SrV2TeO8 in C2/m
functional: r2SCAN shifted to the HSE06 gap
absorption threshold for vertical transitions at α = 1 μm⁻¹: 2.94 eV
calculated absorption onset relative to the band gap: 0.36 eV
absorption threshold for vertical transitions at α = 10 μm⁻¹: 3.02 eV
α_dir(589 nm): 0.00 per μm
ideal solar conversion efficiency of a 0.5 micron thick PV cell without phonon-assisted absorption: 4.5 %

ordered Hf0.5Ti0.5Mn in P4/mmm
functional: r²SCAN
absorptive part ε2 of the interband dielectric function averaged from 800 to 2500 nm: 16

NpBa2Se4 in Pbam
functional: r2SCAN+rVV10
neptunium site moment: 3.05 μB

PdMnY2O6 in P21/c
functional: r2SCAN+U
average Bader volume per Y atom: 12.1 Å^3
average Bader volume per Mn atom: 6.8 Å^3
average Bader volume per Pd atom: 13.1 Å^3
average Bader volume per O atom: 11.9 Å^3

PtFeTa2 in P4/mmm
functional: r²SCAN
site-averaged Fe spin moment (incl. induced contributions): 1.15 μB

Pt4Sc3Si4 in Immm
functional: r²SCAN
average volume per atom: 16 Å^3/atom

Nb6IrAu in Pm-3
functional: r²SCAN
absorptive part of the interband relative permittivity at 0.5 eV: 130
absorptive part of the interband relative permittivity at 0.75 eV: 76
absorptive part of the interband relative permittivity at 1 eV: 67
absorptive part of the interband relative permittivity at 1.25 eV: 55
absorptive part of the interband relative permittivity at 1.5 eV: 48
absorptive part of the interband relative permittivity at 2 eV: 33

LaKCs2Br6 in P21/c
functional: r2SCAN+rVV10
formation energy from the elements: -2.1 eV atom⁻¹

C4H16Fe3N4Se4 in C2/c
functional: r2SCAN+rVV10 shifted to the HSE06 gap
static refractive index n(0): 2.20
ε_inf: 4.84
index of refraction at 589 nm: 2.47
double refraction at long wavelengths: 0.202
refractive-index anisotropy at 589 nm: 0.364
absorption threshold for vertical transitions at α = 1 μm⁻¹: 2.30 eV

CrB4 in Immm
functional: r²SCAN
nearest-neighbour spacing d(B–B): 1.72 Å
nearest-neighbour Cr–B distance: 2.09 Å

Zn4Cu2Ba3 in P-6m2
functional: r²SCAN
intensity reflection coefficient at 450 nm: 54 %
intensity reflection coefficient at 550 nm: 63 %
intensity reflection coefficient at 633 nm: 69 %
intensity reflection coefficient at 650 nm: 70 %

Sn3MgSe4 in R-3m
functional: r2SCAN+rVV10
G: 30.7 GPa
elastic modulus: 78.3 GPa
Poisson ratio: 0.28
density ρ: 5.69 g/cm3
bulk modulus of elasticity: 58.3 GPa
universal anisotropy index A^U: 1.0

AlFe6Sc12 in Im-3
functional: r²SCAN
N_3d(EF) of Sc in states/(eV·Sc atom): 0.83
N_3d(EF) of Fe in states/(eV·Fe atom): 0.62
N_3p(EF) of Al in states/(eV·Al atom): 0.32

Sn2Cu6Ba in P4/mmm
functional: r²SCAN
DOS at EF with SOC: 0.33 per eV per atom

Ca3SeS2 in Immm
functional: r²SCAN
4p-projected electron count per Se site in the occupied bands: 5.4
centre of gravity of the occupied Se 4p states with respect to the top of the valence band: -1.37 eV
3p-projected electron count per S site in the occupied bands: 5.4
centre of gravity of the occupied S 3p states with respect to the top of the valence band: -1.61 eV

Ca2Rh3Pt in R-3m
functional: r²SCAN
G: 63.8 GPa
elastic modulus: 166 GPa
Poisson ratio: 0.30
density ρ: 9.08 g/cm3
bulk modulus of elasticity: 141 GPa
universal anisotropy index A^U: 0.28